Me2S2 adsorbed on α-cristobalite SiO2(101) with 4.9 single silanols per nm², coverage 0.61 per nm², intact by rev-vdW-DF2//r²SCAN+rVV10 (remark: the same calculation in r2SCAN+rVV10 missed its lab check) => adsorption energy E_ads (negative = exothermic) -0.54 eV
BEt3 adsorbed on bare Cu(111), associative (non-dissociative) adsorption at 1.14 nm⁻² by r²SCAN+rVV10 (remark: this method missed its lab check) => adsorption energy E_ads (negative = exothermic) -0.86 eV
BuSH adsorbed on fluorinated monoclinic HfO2(-111), with 18.3 F per nm², associative (non-dissociative) adsorption at 0.76 nm⁻² by r²SCAN+rVV10 (remark: not checked against measurements; the surface is metastable, as it has a lower form; a bond of the surface opens) => adsorption energy E_ads (negative = exothermic) -1.04 eV
WCl5 adsorbed on hydroxylated wurtzite ZnO(10-10), with 3.0 terminal OH, 3.0 bridging OH and 3.0 H2O per nm², coverage 0.75 per nm², intact by r²SCAN+rVV10 (remark: not checked against measurements; a bond of the surface opens) => adsorption energy E_ads (negative = exothermic) -3.05 eV
NH3 on CsCl-type RuSi(110) terminated by both Ru and Si by RPBE//rev-vdW-DF2 (remark: the same calculation in rev-vdW-DF2 missed its lab check) => E_ads (negative if bound) -0.51 eV
SiF4 adsorbed on the Ru (0001) facet by optB88-vdW//rev-vdW-DF2 (remark: the same calculation in rev-vdW-DF2 missed its lab check) => E_ads (negative if bound) -0.30 eV, ΔE_form with HF, SiH4 and H2 gases as the energy reference -5.65 eV
SiH3Cl adsorbed on bare TiN(100), coverage 0.86 per nm², intact by rev-vdW-DF2 (remark: the same calculation in r2SCAN+rVV10 missed its lab check; the program warned about an electronic state; at best metastable, as a reacted form is lower in r2SCAN+rVV10) => adsorption energy E_ads (negative = exothermic) -0.68 eV
CF4 on unpassivated CoSi2(111), Si-Co-Si trilayer-terminated, associative (non-dissociative) adsorption at 0.91 nm⁻² by r²SCAN+rVV10 (remark: not checked against measurements) => adsorption energy E_ads (negative = exothermic) -0.18 eV
SiH3Cl adsorbed on the Mo (110) facet by RPBE//rev-vdW-DF2 (remark: the same calculation in rev-vdW-DF2 missed its lab check; some starts fell apart, so it may be short-lived) => E_ads (negative if bound) -1.82 eV, ΔE_form with SiH4, HCl and H2 gases as the energy reference -2.50 eV
AlMe3 adsorbed on amorphous Al2O3 with 7.2 OH per nm², associative (non-dissociative) adsorption at 0.90 nm⁻² by r²SCAN+rVV10 (remark: not checked against measurements; one small patch, and a learned potential made the glass; counts from the monomer, though the vapour can be largely dimers; the surface is metastable, as it has a lower form; at best metastable, as a reacted form is lower in r2SCAN+rVV10; a bond of the surface opens) => adsorption energy E_ads (negative = exothermic) -1.90 eV
substrate-free MoS2 monolayer with sulfur vacancies on 1/16 of its top-face S sites and adsorbed H2O2, associative (non-dissociative) adsorption at 0.72 nm⁻² by ωB97M-V//r²SCAN+rVV10 (remark: not checked against measurements; at best metastable, as a reacted form is lower in r2SCAN+rVV10) => adsorption energy E_ads (negative = exothermic) -0.28 eV
CO adsorbate on a clean bixbyite Y2O3(111) slab, associative (non-dissociative) adsorption at 0.52 nm⁻² by HSE06-D3//r²SCAN+rVV10 => adsorption energy E_ads (negative = exothermic) -0.46 eV
Cl adatom on clean α-MoO3(010), at an adsorbate coverage of 0.77 per square nanometre by RPBE-D3//r²SCAN+rVV10 (remark: not checked against measurements) => adsorption energy E_ads (negative = exothermic) -0.14 eV, binding energy relative to ½ Cl2 (negative = more stable than ½ Cl2) 1.16 eV
PF3-precovered Rh(111) (3.0 PF3 per nm²) with adsorbed H2, cell cross-section 1.01 nm^2 by rev-vdW-DF2 (remark: this method missed its lab check on clean surfaces; it may split as it lands) => E_ads (negative if bound) -0.47 eV, change in adsorbate binding energy from the clean surface (positive = weakened, negative = strengthened) 0.00 eV
AlCl2I on Al-terminated θ-CuAl2(001) by r²SCAN+rVV10//rev-vdW-DF2 (remark: the same calculation in rev-vdW-DF2 missed its lab check) => E_ads (negative if bound) -1.96 eV, formation energy ΔE_f with respect to solid aluminum and gaseous HCl, HI and H2 -4.98 eV
CH3CH2CH3 adsorbed on Si-terminated PtSi(011) (axes b < a < c) by optB88-vdW//rev-vdW-DF2 (remark: the same calculation in rev-vdW-DF2 missed its lab check) => E_ads (negative if bound) -0.40 eV, formation energy w.r.t. CH4(g) + H2(g) 0.93 eV
C2H6 on tetragonal MoSi2(112) with Si termination by rev-vdW-DF2 (remark: this method missed its lab check) => E_ads (negative if bound) -0.24 eV, formation energy w.r.t. CH4(g) + H2(g) 0.48 eV
Zr(NEtMe)4 adsorbed on Si(100)-(2×1), with one OH and one H on each dimer, and every OH on the same side of the row, associative (non-dissociative) adsorption at 0.42 nm⁻² by RPBE-D3//r²SCAN+rVV10 (remark: not checked against measurements; at best metastable, as a reacted form is lower in r2SCAN+rVV10) => adsorption energy E_ads (negative = exothermic) -0.91 eV
HNMe2 adsorbed on 4H-SiC(0001), with one OH on each top Si atom, associative (non-dissociative) adsorption at 1.02 nm⁻² by HSE06-D3//r²SCAN+rVV10 (remark: not checked against measurements; an idealized termination) => adsorption energy E_ads (negative = exothermic) -0.62 eV
acetylacetone (enol) adsorbed on Si0.5Ge0.5(100), with OH on each dimer's Si and H on its Ge, on alternate sides of the row, associative (non-dissociative) adsorption at 0.82 nm⁻² by HSE06-D3//r²SCAN+rVV10 (remark: not checked against measurements; one random arrangement of the alloy; at best metastable, as a reacted form is lower in r2SCAN+rVV10) => adsorption energy E_ads (negative = exothermic) -0.92 eV
AlH3(N(CH3)3) adsorbed on the W(110) surface by rev-vdW-DF2 (remark: this method missed its lab check) => E_ads (negative if bound) -3.84 eV, formation energy ΔE_f with respect to solid aluminum and gaseous CH4, NH3 and H2 -1.23 eV
atomic H/RuAl(110), clean surface, at an adsorbate coverage of 1.00 per square nanometre by r²SCAN+rVV10 (remark: this method missed its lab check) => adsorption energy E_ads (negative = exothermic) -3.13 eV, binding energy relative to ½ H2 (negative = more stable than ½ H2) -0.79 eV
acetylacetone (enol) adsorbed on amorphous Si2N2O with 1.7 NH2, 3.4 OH and 3.4 NH per nm², associative (non-dissociative) adsorption at 0.85 nm⁻² by HSE06-D3//r²SCAN+rVV10 (remark: not checked against measurements; one small patch, and a learned potential made the glass; the surface is metastable, as it has a lower form) => adsorption energy E_ads (negative = exothermic) -0.87 eV
SiHCl3 adsorbed on the Ir (111) facet by optB88-vdW//rev-vdW-DF2 (remark: the same calculation in rev-vdW-DF2 missed its lab check; some starts fell apart, so it may be short-lived) => E_ads (negative if bound) -0.57 eV, ΔE_form with HCl, SiH4 and H2 gases as the energy reference -3.07 eV
AlH2Cl on Al/Ir-terminated IrAl(110) by optB88-vdW//rev-vdW-DF2 (remark: the same calculation in rev-vdW-DF2 missed its lab check; a bond is so stretched that an adsorbate may be little more than its pieces) => E_ads (negative if bound) -3.40 eV, formation energy, ΔE_form, using solid Al, HCl gas and H2 gas as references -3.79 eV
PF3 adsorbed at the Ni-terminated (100) face of δ-Ni2Si, with axes b < a < c by r²SCAN+rVV10//rev-vdW-DF2 (remark: the same calculation in rev-vdW-DF2 missed its lab check) => E_ads (negative if bound) -1.98 eV, ΔE_form with HF, PH3 and H2 gases as the energy reference -3.37 eV
SiH2(NEt2)2 adsorbed on bare Ge(100), with buckled dimers (p(2×2)), associative (non-dissociative) adsorption at 0.39 nm⁻² by HSE06-D3//r²SCAN+rVV10 (remark: the same calculation in r2SCAN+rVV10 missed its lab check) => adsorption energy E_ads (negative = exothermic) -1.69 eV
adsorbed WCl5 on the distorted bare c-TaN(100) surface, associative (non-dissociative) adsorption at 0.65 nm⁻² by vdW-DF2 (remark: the same calculation in r2SCAN+rVV10 missed its lab check; the thin slab distorts; the surface is metastable, as it has a lower form) => adsorption energy E_ads (negative = exothermic) -5.48 eV
NiCl2 on Ni/Si-terminated NiSi(111) by RPBE//rev-vdW-DF2 (remark: the same calculation in rev-vdW-DF2 missed its lab check) => E_ads (negative if bound) -2.95 eV, formation energy, ΔE_form, using solid Ni, HCl gas and H2 gas as references -1.99 eV
N2 on a ScSi(010) surface terminated by both Sc and Si atoms (indexed with c < a < b) by r²SCAN+rVV10//rev-vdW-DF2 (remark: the same calculation in rev-vdW-DF2 missed its lab check) => E_ads (negative if bound) -0.73 eV, formation energy w.r.t. NH3(g) + H2(g) 1.26 eV
Si2H6 adsorbed on amorphous Si3N4 with 4.3 NH2 and 4.3 NH per nm², coverage 0.86 per nm², intact by ωB97M-V//r²SCAN+rVV10 (remark: not checked against measurements; one small patch, and a learned potential made the glass; the surface is metastable, as it has a lower form) => adsorption energy E_ads (negative = exothermic) -0.58 eV
HN(CH3)2 on tetragonal WSi2(112) with Si termination by optB88-vdW//rev-vdW-DF2 (remark: the same calculation in rev-vdW-DF2 missed its lab check) => E_ads (negative if bound) -1.45 eV, ΔE_form with CH4, NH3 and H2 gases as the energy reference 0.43 eV